Formula, Symmetry, Method, Result
Ca3Ir2Ga4, "C2/m, No. 12", DFT-r2SCAN, states at Fermi level with spin-orbit coupling 0.41 per eV per atom
Sc8SbTe3, "Pm, No. 6", DFT-r2SCAN, states at Fermi level with spin-orbit coupling 0.68 per eV per atom
TaW2Cr, "F-43m, No. 216", DFT-r2SCAN, states at Fermi level with spin-orbit coupling 0.49 per eV per atom; cohesive energy with spin-orbit coupling 6.50 eV/atom
K5BaI6, "C2/m, No. 12", r2SCAN+rVV10, states at Fermi level with spin-orbit coupling 0.44 per eV per atom